Calculated properties

Q: What does LAK on r2SCAN geometries give for an In atom (bonded to 5 O; 3.35 Å from the defect) at interstitial H (charge +1; as a hydroxyl; nearest metals In at 2.5 Å, In at 2.6 Å, In at 2.7 Å, In at 2.8 Å and In at 3.0 Å) in amorphous-phase In2O3 (remark: such values missed their lab check, which had only other elements; a learned potential made the glass)?
A: The C_Q(¹¹⁵In) is 299 MHz.

Q: What does scalar-relativistic PBE0 give for a two-atom system of uncharged F and Na in free space (lowest-energy electronic solution found, vs. two non-interacting atoms) (remark: not checked against measurements)?
A: The pair interaction energy at an interatomic distance of 1.4 Å is -0.459 eV and the pair interaction energy at an interatomic distance of 1.5 Å is -2.431 eV.

Q: What does DFT (PBEsol) give for Sr3Ti2O7:La,Sc (RP structure, 2 La_Sr and 2 Sc_Ti per 2 f.u.) (lowest arrangement found, stress-free, space group P-1, the ideal Ruddlesden-Popper cell's axes a ≤ b) (remark: not checked against measurements)?
A: The a is 3.968 Å, the lattice parameter b is 3.992 Å, the cell length c is 20.215 Å, the V/Z is 160.13 Å^3, the average inter-octahedral bond angle at the shared anions is 167.2 deg and the max(abs(α − 90°), abs(β − 90°), abs(γ − 90°)) is 0.2 deg.

Q: What does r2SCAN meta-GGA give for O at the Σ9 (114)[1-10] symmetric tilt grain boundary in bcc Mo (interstitial, 4.75 solute atoms per nm²)?
A: The minimum O–Mo separation is 2.07 Å, the QTAIM (Bader) atomic charge of the O solute is -1.23 e and the dilation normal to the GB plane relative to the clean GB is 0.26 Å.

Q: What does r2SCAN+rVV10//rev-vdW-DF2 give for hydrogen loss from adsorbed CHNH2 (CHNH2* → CHNH* + H*) on the Si/Ti-terminated C54-TiSi2(131) slab with bulk axes a < b < c (remark: the same calculation in rev-vdW-DF2 missed its lab check)?
A: The activation energy (Ea) relative to the adsorbed reactant state is 1.10 eV.

Q: What does PBE0-D3(BJ) give for gaseous ZrCl4(NH3)?
A: The min. d(Zr-Cl) (central atom–ligand) is 2.344 Å, the maximum centre–ligand Zr–Cl bond distance is 2.354 Å, the Zr-N bond length (central atom to ligand) is 2.417 Å, the intrinsic atomic orbital (IAO) charge of the central Zr atom is 1.28 e and the Bader partial charge on the Zr centre is 2.42 e.

Task: estimate the r2SCAN on r2SCAN+rVV10 geometries result for intact adsorbed WF6 on hydroxylated (0001) surface of α-Al2O3 with a bridging OH density of 15.3 nm⁻² (coverage 0.73 × 10¹⁴ cm⁻²) (remark: a bond of the surface opens).
Answer: vacuum level with the adsorbate relative to that of the adsorbate-free surface 1.41 eV

Q: What does r2SCAN+rVV10 on rev-vdW-DF2 geometries give for an ordered monolayer of the carboxylic acid C7HF5O2 (R-COOH → RCOO* + ½ H2, R = pentafluorophenyl) on bare Cu(111) (remark: this kind of calculation missed its lab check)?
A: The packing density with the lowest energy per molecule among 2.6, 3.04 and 3.64 is 3.64 molecules/nm².

Task: estimate the r2SCAN ΔSCF on r2SCAN+rVV10 geometries result for a C atom (bonded to H and 2 C; one of 4 alike) of intact adsorbed MgCp2 on bare Ir(111) (coverage 0.98 per nm²) (remark: its lab check passed, but had no case like this; partly dissociated, with a bond stretched by over 18%).
Answer: Fermi-referenced C 1s XPS binding energy calibrated to a single measured peak 283.82 eV

Q: What does r2SCAN meta-GGA give for the calcium palladium germanide CaPd2Ge2 (#139) (r2SCAN-relaxed structure)?
A: The vF (Fermi-surface average) is 6.80 ×10⁵ m/s.

Q: What does r2SCAN-D4//PBE0-D3(BJ) give for the gas-phase reaction BiH2(NEt2) → BiH2 + NEt2 (remark: not checked against measurements)?
A: The bond dissociation enthalpy, ΔH_298 is 136.8 kJ/mol.

Task: estimate the rev-vdW-DF2//r2SCAN+rVV10 result for the reaction WCl4* → WCl3* + Cl* (further dissociation; following WCl5 → WCl4* + Cl*; the grafted W is bonded to four Ru of the surface) on bare Ru(0001) (1.01 nm² cell) (remark: not checked against measurements).
Answer: reverse activation barrier Ea(rev) 0.16 eV